First-principles data

HSE06 gives V_N near the SiO2/GaN(1-100) interface (6.2 Å into the GaN from interface 1, at a site bonded to 4 Ga) (remark: one site in one model; this method missed its lab check) a transition level above valence band of amorphous SiO2 (+1/0) of 3.82 eV, a transition level below conduction band of amorphous SiO2 (+1/0) of 3.65 eV, a transition level above valence band of GaN (0/-1) of 3.08 eV, a transition level below conduction band of GaN (0/-1) of 0.13 eV, a transition level above valence band of amorphous SiO2 (0/-1) of 3.97 eV and a transition level below conduction band of amorphous SiO2 (0/-1) of 3.50 eV.